Calculated properties

[r2SCAN] ErNi2Si2 (I4/mmm): smallest principal value of the phonon-limited resistivity tensor at 300 K = 11.87 μΩ cm
[r2SCAN] Nb2ScB6 (P6/mmm): smallest principal value of the phonon-limited resistivity tensor at 300 K = 7.51 μΩ cm
[PBEsol] GaSc3O (Pm-3m): smallest principal value of the phonon-limited resistivity tensor at 300 K = 26.38 μΩ cm, ratio of the largest to the smallest principal resistivity = 1.00, phonon-limited electrical resistivity at 77 K from the Ziman formula = 2.68 μΩ cm, temperature coefficient of resistivity (TCR) due to electron-phonon scattering at 300 K = 0.399 % per K, τ_Drude(300 K) = 13.7 fs, PBEsol plasma energy = 3.68 eV
[r2SCAN] CdY2N (Cmcm): smallest principal value of the phonon-limited resistivity tensor at 300 K = 22.62 μΩ cm
[r2SCAN] ZrHfCN (R3m): smallest principal value of the phonon-limited resistivity tensor at 300 K = 11.64 μΩ cm
[r2SCAN] Rh2ScCa (P4/mmm): smallest principal value of the phonon-limited resistivity tensor at 300 K = 3.37 μΩ cm
[r2SCAN] TiVP (Pnma): smallest principal value of the phonon-limited resistivity tensor at 300 K = 30.33 μΩ cm
[r2SCAN] TaZrC2 (R-3m): smallest principal value of the phonon-limited resistivity tensor at 300 K = 15.88 μΩ cm
[PBEsol] Sc3Fe7B2 (P63/mmc): smallest principal value of the phonon-limited resistivity tensor at 300 K = 27.96 μΩ cm, average phonon-limited current spin polarization = 57 %, unsigned mean current spin polarisation with phonon scattering alone = 57 %, maximum spin polarization of the phonon-limited current over all directions = 81 %
[r2SCAN] Ca2N (R-3m): smallest principal value of the phonon-limited resistivity tensor at 300 K = 6.67 μΩ cm
[PBEsol] Ta2ZrC3 (P-3m1): smallest principal value of the phonon-limited resistivity tensor at 300 K = 15.88 μΩ cm, ratio of the largest to the smallest principal resistivity = 1.09, phonon-limited electrical resistivity at 77 K from the Ziman formula = 1.97 μΩ cm, temperature coefficient of resistivity (TCR) due to electron-phonon scattering at 300 K = 0.437 % per K, τ_Drude(300 K) = 7.4 fs, PBEsol plasma energy = 6.29 eV
[r2SCAN] Y3RbS4 (P63/mmc): smallest principal value of the phonon-limited resistivity tensor at 300 K = 59.34 μΩ cm
[r2SCAN] MAX-phase Ti2GeC: smallest principal value of the phonon-limited resistivity tensor at 300 K = 16.76 μΩ cm
[PBEsol] ZnTi3O (Cmcm): smallest principal value of the phonon-limited resistivity tensor at 300 K = 25.07 μΩ cm, ratio of the largest to the smallest principal resistivity = 4.09, phonon-limited electrical resistivity at 77 K from the Ziman formula = 5.28 μΩ cm, temperature coefficient of resistivity (TCR) due to electron-phonon scattering at 300 K = 0.396 % per K, τ_Drude(300 K) = 9.6 fs, PBEsol plasma energy = 3.25 eV
[r2SCAN] BaSr2Zn4 (Immm): smallest principal value of the phonon-limited resistivity tensor at 300 K = 43.38 μΩ cm
[r2SCAN] NiV2Ti2 (I4/mmm): smallest principal value of the phonon-limited resistivity tensor at 300 K = 32.97 μΩ cm